Calculated properties

| Formula | Symmetry | Case | Method | Remark | Result |
|---|---|---|---|---|---|
| interstitial H in amorphous In-Ga-Zn oxide (In:Ga:Zn = 4:1:1) | - | 174-atom sample no. 1 | r²SCAN | a learned potential made the glass; not checked against measurements; the RPA puts such levels lower in energy | energy below the CB edge at which the formation energies of the most stable +1 site and the most stable -1 site cross (hydride only for charge -1) -1.48 eV |
| adsorbate-free Rh(111) | - | C atom (bonded to 3 H and Al, and to Rh of the surface) of intact adsorbed AlMeCl2, coverage 1.01 × 10¹⁴ cm⁻² | r²SCAN ΔSCF on r²SCAN+rVV10 geometries | its lab check passed, but had no case like this | carbon 1s electron binding energy below the Fermi level after calibration against a single experimental peak 283.56 eV |
| gas-phase ligand exchange Ir(EtCp)(chd) + Al(CH3)3 → Ir(CH3)(chd) + Al(EtCp)(CH3)2 | - | chd: 1,3-cyclohexadiene | PBE0-D3(BJ)//ωB97X-D3(BJ) | not checked against measurements | enthalpy of the singlet transition state for step 1 of 2 relative to the separated reactants at 298 K 84.4 kJ mol⁻¹ |
| zinc-blende GaP | F-43m | Tc on Ga's site, net spin 0 μB at charge 0 and 1 μB at charge -1 | HSE | - | configuration-coordinate difference ΔQ between the q = 0 and q = -1 equilibrium geometries 2.02 amu^½ Å; maximum atomic displacement between charge states 0 and -1 0.14 angstrom |
| splitting of cyclo[CH(O)CHCH₂CH₂CHCH] into cyclohexa-1,3-diene and atomic oxygen on iridium (111) (all species adsorbed) | - | chd: 1,3-cyclohexadiene | harmonic transition-state theory on rev-vdW-DF2 | this method missed its lab check on barriers | lg(k_fwd/s⁻¹) at 200 °C 2.6; lg(k_fwd/s⁻¹) at 300 °C 4.5; lg(k_fwd/s⁻¹) at 400 °C 5.9; log10(k_rev/s⁻¹) at 300 °C, per site at unit coverages -0.9 |
| W | Im3̄m, no. 229 | Al_W center | RPBE | the same calculation in PBEsol missed its lab check | elastic dipole P, with Pij = P δij (positive for expansion of the host) -2.4 eV |
| gas-phase ion-pair formation e⁻ + IrCp(CO)(PMe3) → Ir(CO)(PMe3)⁺ + Cp⁻ + e⁻ | - | - | B2GP-PLYP-D3(BJ)//ωB97X-D3(BJ) | not checked against measurements | reaction threshold energy from thermochemistry at 0 K 9.11 eV |
| gas-phase DI channel e⁻ + MoBr(CO) → 2e⁻ + Mo(CO)⁺ + Br | - | - | PBE0-D3(BJ)//ωB97X-D3(BJ) | not checked against measurements | reaction threshold energy from thermochemistry at 0 K 10.64 eV |
| O vacancy with added H near the interface of SiO2 on Si(001) (model 2) | - | at a depth of 0.8 Å in the Si from interface 1 | r²SCAN | one site in one model; the passivant doesn't stay bonded at the defect; this method missed its lab check | length of the Si-H bond, charge 0 1.492 angstrom; harmonic-approximation Si-H stretch wavenumber ν̃ at q = 0 2154 cm-1; anharmonic Si-H stretch wavenumber, charge state 0 2081 cm-1; harmonic Si-D stretch wavenumber at charge state 0 1550 cm-1; anharmonic Si-D stretching frequency, charge state 0 1512 cm-1 |
| the gas-phase ion-pair formation e⁻ + GaH3(NCMe) → GaH3⁻ + MeCN⁺ + e⁻ | - | NCMe: acetonitrile | r²SCAN-D4//ωB97X-D3(BJ) | not checked against measurements | reaction threshold energy from thermochemistry at 0 K 11.87 eV |
| subsurface hydrogen occupying an interstitial position in Si-terminated tetragonal WSi₂(112) | - | energetically most favourable site 2.15–4.3 Å into the slab, at 1.2 H atoms per square nanometre | rev-vdW-DF2 | - | ν_min(H) (lowest of 3 modes, fixed host) 920 cm-1; H vib. freq. (fixed host, 2nd highest of 3 modes) 1020 cm-1; H local vibrational mode (LVM) frequency, highest of three, host frozen 1338 cm-1 |
| dissociation of C₃H₄N₂ into H⁺ and C₃H₃N₂⁻ in aqueous solution | - | ligand, in any protonation state: pyrazole | LC-ωPBE-D3(BJ)/SMD//B3LYP-D4 with no outer waters and a literature proton hydration energy | the same calculation in ωB97M-V/SMD missed its lab check; the method's mean absolute error on like measurements is 3.8 log units | pK_a at 25 °C 22.3 |